crystal & symmetry & theory & formation energy from the elements [eV per atom] \\
\hline
LaNi9Si4 & I4/mcm, No. 140 & r²SCAN & -0.58 \\
LaTaB4 & P6/mmm, No. 191 & r²SCAN & -0.63 \\
C13H14O5 & P21 & r2SCAN+rVV10 & -0.32 \\
FeCu6Zn5 & Cmmm, No. 65 & r²SCAN & -0.04 \\
Ir2Zn & P-3m1, No. 164 & r²SCAN & -0.09 \\
Mg2ZnIn & I4/mmm, No. 139 & r²SCAN & -0.07 \\
BaRh3Sn2 & P6/mmm, No. 191 & r²SCAN & -0.59 \\
Ti4Nb3Bi & P4/mmm, No. 123 & r²SCAN & -0.04 \\
Cu3Co4O12 & Im-3, No. 204 & r2SCAN+U & -0.77 \\
MoMnRuAl & F-43m, No. 216 & r²SCAN & -0.24 \\
Sr2CoWO6 (strontium cobalt tungstate) & C2/m, No. 12 & r2SCAN+U & -2.63 \\
Rb3CuCl5 & Ibam & r2SCAN+rVV10 & -1.80 \\